compound, space group, case, functional, remark, result
tetragonal titanium trialuminide, I4/mmm, "free-standing 1.58 nm diameter [100] nanowire, D0₂₂ structure, 48 atoms per repeat, Al36Ti12", r2SCAN, "not checked against measurements; magnetic here, unlike the bulk, perhaps spuriously", energy per atom relative to the bulk crystal at 0 K 0.530 eV per atom; (E − E_bulk)/A at 0 K (A the nominal surface area) 2.15 J/m²
orthorhombic zirconium disilicide, Cmcm, "free-standing 0.73 nm thick (001) film, 4-layer slab", PBEsol on rescaled r2SCAN geometries, not checked against measurements, energy per atom relative to the bulk crystal at 0 K 0.490 eV per atom; (E − E_bulk)/A at 0 K (A the nominal surface area) 1.75 J/m²
tetragonal ditantalum silicide, I4/mcm, "free-standing 0.41 nm thick (100) film, 4 atomic planes thick, silicon outermost on each side", PBEsol on rescaled r2SCAN geometries, not checked against measurements, "per-atom excess energy E_exc vs. bulk (0 K, extra atoms vs. diamond Si) 1.148 eV per atom; E_excess/A_nominal at 0 K (surplus atoms vs. diamond Si) 2.38 J/m²"
Ir, Fm-3m, "free-standing 3.95 nm thick (110) film, 29 atomic layers", PBEsol on rescaled r2SCAN geometries, not checked against measurements, energy per atom relative to the bulk crystal at 0 K 0.150 eV per atom; (E − E_bulk)/A at 0 K (A the nominal surface area) 3.35 J/m²
MoSi2, I4/mmm, "free-standing 2.27 nm thick (110) film, 10 atomic layers", PBEsol on rescaled r2SCAN geometries, not checked against measurements, energy per atom relative to the bulk crystal at 0 K 0.180 eV per atom; (E − E_bulk)/A at 0 K (A the nominal surface area) 2.45 J/m²
Al2Sc, Fd-3m, "free-standing 0.65 nm thick (111) film, 5 atomic layers, both faces Al-terminated and cut 1.64 Å above the next Sc layer", RPBE on rescaled r2SCAN geometries, not checked against measurements, energy per atom relative to the bulk crystal at 0 K (excess atoms referenced to Al metal) 0.286 eV per atom; excess energy per unit nominal surface area at 0 K with metallic aluminum as the reference for surplus atoms 0.81 J/m²
Cu2Al3, P-3m1, "free-standing 1.16 nm diameter [2-1-10] nanowire, 30 atoms per repeat, as Al18Cu12", RPBE on rescaled r2SCAN geometries, not checked against measurements, energy per atom relative to the bulk crystal at 0 K 0.398 eV per atom; (E − E_bulk)/A at 0 K (A the nominal surface area) 1.23 J/m²
orthorhombic titanium disilicide, Cmcm, "free-standing 1.78 nm thick (001) film, 10-layer slab", r2SCAN, not checked against measurements, energy per atom relative to the bulk crystal at 0 K 0.163 eV per atom; (E − E_bulk)/A at 0 K (A the nominal surface area) 1.64 J/m²